Calculated properties

Cu(hfac)(cod) adsorbed on Al-terminated θ-CuAl2(001) precovered with 15.9 Al per nm², 1.83 nm² cell, cod: 1,5-cyclooctadiene, hfac: hexafluoroacetylacetonate / rev-vdW-DF2 (remark: the surface itself rearranges) / change in work function due to adsorption -0.25 eV / highest adsorbate normal-mode frequency (harmonic approximation) 3097 1/cm
Zr(NMe2)4 (TDMAZ) adsorbed on the pristine Al(111) surface, coverage 0.91 per nm², intact / r²SCAN+rVV10 / adsorbate-induced work function change -1.31 eV